Computed values

| formula | space group | system | method | remark | γ_surf [J/m²] |
|---|---|---|---|---|---|
| Sb2TeSe2(100) slab | Pnma | - | r2SCAN+rVV10 | - | 0.22 |
| Si3O3(PO4)2(11-1) slab | P1 | - | r2SCAN+rVV10 | may be polar | 1.40 |
| RbAc5P4Te2 | P-3m1 | (0001) surface | r2SCAN meta-GGA | - | 0.41 |
| CaCu4O5(001) slab | Pmmn | - | r2SCAN+U+rVV10 | - | 1.12 |
| VSbO5 | C2/c | (100) surface | r2SCAN meta-GGA | - | 0.75 |
| BN(10-11) slab | R3m | - | r2SCAN+rVV10 | may be polar | 3.79 |
| Ru4ZnGa2Sn(112) slab | P4/mmm | - | r2SCAN+rVV10 | - | 2.01 |
| Na6MgScAl3SnO12(10-2) slab | C2 | - | r2SCAN meta-GGA | - | 0.84 |
| Be3B2O3N2(10-14) slab | R3m | - | r2SCAN meta-GGA | - | 2.18 |
| pyrochlore Pb2Ir2O7(110) slab | - | - | r2SCAN meta-GGA | - | 1.57 |
| CdP2O6N2H6(01-11) slab | P3 | - | r2SCAN+D4 | - | 0.67 |
| CrCoB | Pnma | (210) surface | r2SCAN meta-GGA | - | 2.89 |
| PdXe35(11-21) slab | P-6m2 | - | r2SCAN+rVV10 | - | 0.02 |
| YZr2N(100) slab | Cmmm | - | r2SCAN meta-GGA | - | 1.45 |
| Zn2AuAlS4(10-14) slab | R-3m | - | r2SCAN meta-GGA | - | 0.50 |
| La8LuSc7SbAsSe12S8Br2 | P1 | (10-1) surface | r2SCAN meta-GGA | - | 0.63 |